Simulation summary

Within PBE, SnGeSTe in Cm (-1% uniaxial strain along [010]) is found to have a lattice constant a of 7.605 Å, a lattice constant b of 4.145 Å, a lattice constant c of 7.218 Å, a density of 5.373 g/cm³, a mean distance to the nearest neighbour of 2.675 Å and a shortest distance from S to its first shell of neighbours of 2.564 Å. Within r2SCANh, orthorhombic CdHg2Zn2Te5 in No. 44 (+2.25% strain applied along the [100] axis) is found to have a calculated band gap of 1.02 eV. Within PET-MAD-S 1.6 (machine-learned potential), tetragonal GaYN2 in No. 123 (remark: without LO-TO splitting) is found to have a top optical phonon of 559 cm⁻¹. Within PBEsol, PbGeCSi in P3m1 is found to have a volume of 19.8 Å³ per atom. Within PBEsol, trigonal Cd6S5Se in No. 156 is found to have a mean electron mass of 0.10 electron masses. WNbAlC in P-3m1 was studied in PBEsol, where its volume equals 13.7 Å³ per atom. Within revPBE, trigonal MgZnTe2 in No. 156 (+3% equibiaxial strain in (11-20)) is found to have a volume of 34.0 Å³ per atom. A sheet of C was studied in PBE, where its work function equals 4.25 eV.